Calculated properties

## dried amorphous SiO2 surface with strained, exposed Si and a free OH density of 1.4 nm⁻², C atom (bonded to 3 H and N; one of 10 alike) of intact adsorbed Ta(NMe2)5, adsorbate coverage of 0.69 per nm²
HSE06 ΔSCF on r2SCAN+rVV10 geometries results
remark: not checked against measurements; one small patch, and a learned potential made the glass; the surface is metastable, as it has a lower form; at best metastable, as a reacted form is lower
ΔEB(C 1s) relative to C bonded to 3 H and N in the free Ta(NMe2)5 molecule: 1.07 eV

## hydroxylated rutile-phase SnO2(110) with 4.7 on-top OH and 4.7 bridging OH per square nanometre, C atom (in C4H10Ga; bonded to 2 H, C and Ga; one of 2 alike) of the adsorbed product of the step O-H* + GaEt3 → O-GaEt2* + C2H6, adsorbate coverage of 0.78 per nm²
r2SCAN ΔSCF on r2SCAN+rVV10 geometries results
remark: not checked against measurements; the product may have lower forms
core-level C 1s binding-energy shift relative to C bonded to 2 H, C and Ga in gaseous GaEt3: -0.84 eV
initial-state part of the C 1s binding-energy shift relative to C bonded to 2 H, C and Ga in gaseous triethylgallium: 0.15 eV
final-state (screening) part of the C 1s shift (relative to C bonded to 2 H, C and Ga in gaseous GaEt3): -0.99 eV

## pristine p(2×2)-reconstructed Ge(100) with buckled dimers, C atom (in CH3; bonded to 3 H, and to Ge of the surface) of the adsorbed product of the step AlMe3 → AlMe2* + Me*, adsorbate coverage of 0.78 per nm²
HSE06 ΔSCF on r2SCAN+rVV10 geometries results
remark: not checked against measurements; the product may have lower forms
ΔEB(C 1s) relative to gaseous Me3Al (reference C bound to 3 H and Al): -0.91 eV

## Ru(0001), with a quarter layer of O in hcp hollows (2×2), C atom (bonded to O and 2 C; one of 2 alike) of intact adsorbed 2,2,6,6-tetramethyl-3,5-heptanedione (enol), coverage 0.57 per nm²
RPBE ΔSCF on r2SCAN+rVV10 geometries results
remark: not checked against measurements
core-level C 1s binding-energy shift (relative to C bonded to O and 2 C in gaseous Hthd, a mean over 2 such atoms, after adding the adsorbate-free surface's work function): -1.52 eV

## hydroxylated monoclinic HfO2(-111) slab carrying 2.3 terminal OH groups, 2.3 bridging OH groups and 2.3 H2O molecules per square nanometer of surface, C atom (in C4H12NSi; bonded to 2 H, N and C; C-N 1.50 Å, C-C 1.53 Å) of the adsorbed product of the step O-H* + SiH2(NEt2)2 → O-SiH2(NEt2)* + HNEt2, adsorbate coverage of 0.76 per nm²
PBEsol ΔSCF on r2SCAN+rVV10 geometries results
remark: not checked against measurements; the product may have lower forms
C 1s CLS relative to the free SiH2(NEt2)2 molecule, C bound to 2 H, N and C: -0.98 eV

## TaN(100) (cubic, clean, distorted), C atom (bonded to H and 2 C; one of 4 alike) of intact adsorbed benzotriazole, adsorbate coverage of 0.65 per nm²
RPBE ΔSCF on r2SCAN+rVV10 geometries results
remark: not checked against measurements; the thin slab distorts; the surface is metastable, as it has a lower form; the slab is probably too thin, so it may be 0.4 eV off
core-level C 1s binding-energy shift (relative to C bonded to H and 2 C in gaseous benzotriazole, a mean over 4 such atoms, after adding the adsorbate-free surface's work function): -2.47 eV

## clean (110) surface of tungsten, C atom (bonded to 3 H and C; 4.2 Å above the adsorbate-free surface's top heavy atom) of intact adsorbed ZnEt2, adsorbate coverage of 0.88 per nm²
RPBE ΔSCF on r2SCAN+rVV10 geometries results
remark: not checked against measurements; at best metastable, as a reacted form is lower; a charge-transfer final state, so the main line may lie higher
C 1s CLS (reference: C bonded to 3 H and C in gas-phase Et2Zn, work function φ of the adsorbate-free surface added): -1.26 eV

## amorphous InGaZnO4 with 6.9 OH per nm², C atom (in C6H16N2Zr; bonded to 2 H, N and C; one of 2 alike) of the adsorbed product of the step O-H* + O-Zr(NEtMe)3* → (O)2Zr(NEtMe)2* + HNEtMe (earlier: Zr(NEtMe)4 binds at O-H and loses NEtMe as HNEtMe), coverage 0.86 per nm²
HSE06 ΔSCF on r2SCAN+rVV10 geometries results
remark: not checked against measurements; one small patch, and a learned potential made the glass; the surface is metastable, as it has a lower form; the product may have lower forms
C 1s BE shift vs. the C bonded to C, N and 2 H in tetrakis(ethylmethylamino)zirconium vapour: -0.48 eV

## a-Si2N2O whose surface holds 1.7 NH2, 3.4 OH and 3.4 NH per nm², C atom (in CO; bonded to O, and to N and Si of the surface) of reacted CO (turned into CH2NO (with NH2 from the slab, on Si)), adsorbate coverage of 0.85 per nm²
r2SCAN ΔSCF on r2SCAN+rVV10 geometries results
remark: not checked against measurements; one small patch, and a learned potential made the glass; the surface is metastable, as it has a lower form; other products may be lower; less sure, as electrons probably drifted into a level that the hole pulls down
C 1s core-level shift (CLS) from the line of C bound to O in gas-phase CO: -4.03 eV
final-state contribution to the C 1s core-level shift relative to C bonded to O in gas-phase CO: -3.47 eV

## Si(111), with one H on each top Si atom, C atom (in C3H7O; bonded to 3 H and C; one of 2 alike) of reacted acetone (turned into C3H7O (with H from the slab, on Si)), coverage 0.87 per nm²
r2SCAN ΔSCF on r2SCAN+rVV10 geometries results
remark: not checked against measurements; other products may be lower
C 1s core-level shift (CLS) relative to C bonded to 3 H and C in gas-phase acetone: -1.66 eV
initial-state part of the C 1s shift (relative to C bonded to 3 H and C in gaseous acetone): -0.20 eV
final-state (screening) part of the C 1s shift (relative to C bonded to 3 H and C in gaseous acetone): -1.46 eV

## hydroxyl-covered α-Al2O3(1-102) bearing 4.1 bridging and 4.1 terminal OH per nm², C atom (bonded to H and 2 C) of intact adsorbed acetylacetone (enol), adsorbate coverage of 0.82 per nm²
HSE06 ΔSCF on r2SCAN+rVV10 geometries results
remark: not checked against measurements; at best metastable, as a reacted form is lower
C 1s core-electron binding energy shift (ΔCEBE) from the C whose bonded neighbours are H and 2 C in gas-phase H(acac): -0.27 eV

## clean (111) surface of rhodium, C atom (in C8H13Pt; bonded to 3 H and Pt; C-Pt 2.05 Å) of the adsorbed product of the step Pt(MeCp)Me3 → Pt(MeCp)Me2* + Me*, adsorbate coverage of 1.01 per nm²
PBEsol ΔSCF on r2SCAN+rVV10 geometries results
remark: not checked against measurements; the product may have lower forms; a charge-transfer final state, so the main line may lie higher
C 1s XPS chemical shift vs. C bonded to 3 H and Pt in gas-phase (MeCp)PtMe3 (adsorbate-free surface work function added): -0.67 eV

## hydroxylated h-La2O3(0001) with 10.0 OH nm⁻², C atom (in C9H24N3Zr; bonded to 2 H, N and C; one of 3 alike) of the adsorbed product of the step O-H* + Zr(NEtMe)4 → O-Zr(NEtMe)3* + HNEtMe, adsorbate coverage of 0.83 per nm²
HSE06 ΔSCF on r2SCAN+rVV10 geometries results
remark: not checked against measurements; one of several forms of this termination; the surface is metastable, as it has a lower form; the product may have lower forms; a little less sure, as it converged slowly
C 1s BE shift vs. the C bonded to C, N and 2 H in tetrakis(ethylmethylamino)zirconium vapour: -1.34 eV

## clean AlN(10-10), C atom (bonded to 3 H and C; C-C 1.53 Å; one of 3 alike) of intact adsorbed SiH3(NiPr2), adsorbate coverage of 1.08 per nm²
HSE06 ΔSCF on r2SCAN+rVV10 geometries results
remark: not checked against measurements; at best metastable, as a reacted form is lower
ΔBE(C 1s) vs. C bonded to 3 H and C in SiH3(NiPr2)(g): 0.38 eV

## hydroxylated bixbyite In2O3(111), with 3.4 bridging OH per nm², C atom (in C2H5O; bonded to 2 H, O and C) of the adsorbed product of the step OH* + EtOH → OEt* + H2O, coverage 0.56 per nm²
HSE06 ΔSCF on r2SCAN+rVV10 geometries results
remark: not checked against measurements; the product may have lower forms
C 1s XPS binding-energy shift from gaseous ethanol C bonded to 2 H, O and C: -1.82 eV

## pristine NiSi(010) in the Pnma setting with b as the smallest lattice parameter, C atom (bonded to 3 H and C; 2.9 Å above the adsorbate-free surface's top heavy atom; one of 2 alike) of intact adsorbed SiH2(NEt2)2, adsorbate coverage of 0.44 per nm²
RPBE ΔSCF on r2SCAN+rVV10 geometries results
remark: not checked against measurements; the thin slab distorts; the surface is metastable, as it has a lower form
core-level C 1s binding-energy shift (relative to C bonded to 3 H and C in gaseous SiH2(NEt2)2, after adding the adsorbate-free surface's work function): -0.65 eV

## clean (110) surface of tantalum, C atom (in C3H9Si; bonded to 3 H and Si) of reacted SiHMe3 (split into C3H9Si (on Ta) and H (on Ta)), adsorbate coverage of 0.81 per nm²
RPBE ΔSCF on r2SCAN+rVV10 geometries results
remark: not checked against measurements; other products may be lower
core-level C 1s binding-energy shift (relative to C bonded to 3 H and Si in gaseous SiHMe3, after adding the adsorbate-free surface's work function): -1.35 eV

## SiO2 on the {0001} faces of 4H-SiC (structural model 4), C atom (bonded to 1 C at 1.65 Å and 3 Si at 1.88 to 1.95 Å; 1.2 Å from the defect's centre; 1.3 Å into the 4H-SiC from the interface at the Si face (0001) of 4H-SiC) at a regular C-C bond with added 2 H (charge +2; 0.1 Å into the 4H-SiC from the interface at the Si face (0001) of 4H-SiC) in a stack
HSE06 ΔSCF results
remark: atoms' shifts narrowly missed their lab check; one small model of the interface; a bond of the stack has broken; the named bond stays whole, and another breaks
C 1s binding energy shift with respect to the same atom without the defect: 1.11 eV

## Pt(111)-(2×2) with 0.25 ML of O in fcc sites, C atom (in C5H5Ru; bonded to H, 2 C and Ru; one of 5 alike) of the adsorbed product of the step RuCp2 → Ru(C5H5)* + C5H5*, adsorbate coverage of 0.94 per nm²
r2SCAN ΔSCF on r2SCAN+rVV10 geometries results
remark: not checked against measurements; the program warned about the relaxation's electronic state; the product may have lower forms
C 1s core-level shift relative to C bonded to H, 2 C and Ru in gas-phase RuCp2 (adsorbate-free surface's work function added): 0.31 eV
initial-state part of the C 1s shift (relative to C bonded to H, 2 C and Ru in gaseous RuCp2, after adding the adsorbate-free surface's work function): 2.38 eV
final-state (screening) part of the C 1s shift (relative to C bonded to H, 2 C and Ru in gaseous RuCp2, after adding the adsorbate-free surface's work function): -2.07 eV

## hydroxyl-covered monoclinic ZrO2(-111) with a bridging OH density of 4.5 × 10¹⁴ cm⁻², C atom (bonded to 3 H and S) of intact adsorbed MeSO3H, adsorbate coverage of 0.75 per nm²
PBEsol ΔSCF on r2SCAN+rVV10 geometries results
remark: not checked against measurements; at best metastable, as a reacted form is lower; a bond of the surface opens
EB(C 1s) − EB(C 1s, C bonded to 3 H and S in gas-phase MeSO3H): -1.68 eV

## cubic diamond (carbon), Ge_C–Al_C, charge +1, atom: C with 3 C at 1.51 to 1.53 Å and 1 Ge at 1.82 Å, 1.8 Å from the defect
r2SCAN ΔSCF results
remark: such values missed their lab check; one k-point can split like atoms by about 0.3 eV
C 1s core-level shift relative to the perfect crystal: -0.56 eV
initial-state contribution to the C 1s core-level shift relative to the perfect crystal: -0.40 eV
final-state contribution to the C 1s core-level shift relative to the perfect crystal: -0.16 eV

## bare wurtzite ZnO(10-10) surface, C atom (in CH3; bonded to 3 H, and to Zn of the surface; one of 2 alike) of the adsorbed product of the step AlMe2* → AlMe* + Me* (earlier: AlMe3 monomer dissociates at its bond to Me), adsorbate coverage of 0.75 per nm²
PBEsol ΔSCF on r2SCAN+rVV10 geometries results
remark: not checked against measurements; the product may have lower forms
ΔEB(C 1s) relative to gaseous Me3Al (reference C bound to 3 H and Al): -1.65 eV

## bare RuAl(110), C atom (bonded to 3 H and Pt; one of 2 alike) of intact adsorbed Pt(MeCp)Me3, coverage 1.00 per nm²
PBEsol ΔSCF on r2SCAN+rVV10 geometries results
remark: not checked against measurements; partly dissociated, with a bond stretched by over 18%; at best metastable, as a reacted form is lower
C 1s XPS chemical shift vs. C bonded to 3 H and Pt in gas-phase (MeCp)PtMe3 (adsorbate-free surface work function added): -1.24 eV

## beta-Si3N4 (0001) (clean surface), C atom (in C4F5; bonded to F and 2 C, and to N of the surface) of reacted octafluorocyclobutane (split into C4F5 (on N and Si) and 3 × F (on Si)), adsorbate coverage of 0.67 per nm²
HSE06 ΔSCF on r2SCAN+rVV10 geometries results
remark: not checked against measurements; the surface is metastable, as it has a lower form; other products may be lower
core-level C 1s binding-energy shift (relative to C bonded to 2 F and 2 C in gaseous C4F8): -2.09 eV

## beta-Ga2O3 (010) (clean surface), C atom (in C6H16NSi; bonded to H, N and 2 C; C-N 1.51 Å, C-C 1.52 to 1.53 Å) of reacted SiH3(NiPr2) (split into C6H16NSi (on Ga and O) and H (on Ga)), adsorbate coverage of 0.73 per nm²
HSE06 ΔSCF on r2SCAN+rVV10 geometries results
remark: not checked against measurements; the surface is metastable, as it has a lower form; other products may be lower
core-level C 1s binding-energy shift (relative to C bonded to H, N and 2 C in gaseous SiH3(NiPr2)): 0.01 eV

## clean Cu2O(111), C atom (in CH3; bonded to 3 H, and to Cu of the surface) of reacted Hf(MeCp)2Me(OMe) (split into C13H17HfO (on O) and CH3 (on Cu)), adsorbate coverage of 0.81 per nm²
PBEsol ΔSCF on r2SCAN+rVV10 geometries results
remark: not checked against measurements; another termination may be more stable; the surface is metastable, as it has a lower form; includes a rearrangement of the slab; other products may be lower
core-level C 1s binding-energy shift (relative to C bonded to 3 H and Hf in gaseous Hf(MeCp)2Me(OMe)): -0.26 eV

## clean (111) surface of copper, C atom (bonded to 3 H and C; one of 2 alike) of intact adsorbed SiH3(NEt2), adsorbate coverage of 1.14 per nm²
RPBE ΔSCF on r2SCAN+rVV10 geometries results
remark: not checked against measurements; the hole is probably overscreened in this small cell
core-level C 1s binding-energy shift (relative to C bonded to 3 H and C in gaseous SiH3(NEt2), after adding the adsorbate-free surface's work function): -0.96 eV

## clean TiN(100), C atom (bonded to 3 H and Si) of intact adsorbed SiMeCl3, adsorbate coverage of 0.86 per nm²
PBEsol ΔSCF on r2SCAN+rVV10 geometries results
remark: not checked against measurements; at best metastable, as a reacted form is lower
core-level C 1s binding-energy shift (relative to C bonded to 3 H and Si in gaseous SiMeCl3, after adding the adsorbate-free surface's work function): -3.04 eV